Simulation summary

PBEsol run on tetragonal VNi₂Zn (P4/mmm) finished: volume = 11.5 Å³ per atom